DFT results

When CsH4BO4 (space group I-4) is calculated with GGA-PBE, the ΔH$_f$ is -1.50 eV per atom.
We ran GGA-PBE on CsFe$_2$O$_3$(OH) (space group #4) and found that its calculated lowest direct bandgap is 1.62 eV.
We ran r²SCAN on Ba$_2$BeAs$_2$ (space group #72) and found that its magnetization M is 0.00 μ_B/atom.
We ran PBEsol+DMFT at 600 K, paramagnetic on Cs$_2$ZnFeO$_4$ (space group #82) (double counting: following, kelvin: 600) and found that its paramagnetic bandgap E$_g$ calculated with DMFT is 0.3 eV, its largest long-lived local moment along one axis in paramagnetic DMFT is 3.8 μB and its highest DMFT-calculated instantaneous local moment along the quantization axis is 3.93 μB.
When BaGdMnAsTe$_2$ (space group #63) is calculated with r²SCAN, the crystal density is 6.09 g/cm^3 and the cohesive energy of the solid is 4.26 eV per atom.
We ran r²SCAN on W$_2$OsB$_2$ (space group #71) and found that its shear elastic modulus is 174.4 GPa and its modulus of elasticity is 450 GPa.
We ran r²SCAN on Li$_3$Co$_2$H$_9$ (space group #164) and found that its atomic volume is 6.9 Å³/atom.
When TiVAl$_5$Si (space group #123) is calculated with r²SCAN, the magnetization M is 0.00 μ_B/atom.
We ran HSE on CuAlSnS$_4$ (space group #82) and found that its calculated lowest direct bandgap is 2.32 eV.
When K$_2$RuBr$_6$ (space group #14) is calculated with r²SCAN (remark: the magnetic order is undecided), the maximum local moment m$_{max}$ is 1.44 μB, the magnetisation μ$_{0M}$ is 0.08 T and the ferromagnetic stabilization energy relative to the lowest competing magnetic order is 0.0 meV per magnetic atom.
We ran r2SCAN+U on RbMnBr3 (space group P63/mmc) and found that its crystal density is 3.93 g/cm^3 and its energy relative to the most stable decomposition products is -14 meV atom⁻¹. Measurements on RbMnBr3 (P63/mmc) find a density of 3.98 g/cm³ (CsNiCl3 type, 298 K, pycnometry).
We ran r²SCAN on Ruddlesden–Popper Rb$_2$La$_2$Ti$_3$O$_{10}$ and found that its atomic volume is 13.7 Å³/atom.
We ran r²SCAN on ZrNi$_3$H$_4$ (space group #31) and found that its ΔH$_f$ is -0.26 eV per atom.
We ran r2SCAN+rVV10 on KBaBi (space group #62) and found that its calculated bandgap energy is 0.83 eV.
We ran GGA-PBE on Cr$_2$BS$_4$ (space group #227) and found that its maximum local moment m$_{max}$ is 2.25 μB, its magnetisation μ$_{0M}$ is 0.00 T, its modulus of the electron spin polarization P(E$_F$) is 0.0 % and its ferromagnetic stabilization energy relative to the lowest competing magnetic order is -23 meV per magnetic atom.
We ran vdW-DF-cx on NbSeCl (space group #164) and found that its crystal density is 5.61 g/cm^3, its energy relative to the most stable decomposition products is -1 meV atom⁻¹ and its DOS at the Fermi level is 0.10 per eV per atom.
We ran r²SCAN on TiMnSb$_4$ (space group #97) and found that its atomic volume is 21.8 Å³/atom.
When Hf2Ni2Be15 (space group R-3m) is calculated with r²SCAN, the crystal density is 5.61 g/cm^3, the cohesive energy of the solid is 4.46 eV per atom and the DOS at the Fermi level is 0.28 per eV per atom.
When Al$_2$CrSe$_2$S$_2$ (space group #12) is calculated with r2SCAN+rVV10, the ΔH$_f$ is -0.98 eV per atom.
We ran r²SCAN on KNiCuP$_2$ (space group #129) and found that its magnetization M is 0.00 μ_B/atom.
When Ba3NiCmO6 (space group R-3c) is calculated with r²SCAN (remark: the magnetic order is undecided), the maximum local moment m$_{max}$ is 6.13 μB, the magnetisation μ$_{0M}$ is 0.53 T and the modulus of the electron spin polarization P(E$_F$) is 100 %.
When NbNBr (space group #59) is calculated with r2SCAN+D3, the calculated bandgap energy is 0.00 eV.
We ran r²SCAN on CoZn$_6$P$_4$ (space group #215) and found that its maximum local moment m$_{max}$ is 1.48 μB, its magnetisation μ$_{0M}$ is 0.00 T, its modulus of the electron spin polarization P(E$_F$) is 0.0 % and its ferromagnetic stabilization energy relative to the lowest competing magnetic order is -23 meV per magnetic atom.
When Na$_8$Li$_2$O$_5$ (space group #166) is calculated with r²SCAN, the atomic volume is 12.8 Å³/atom.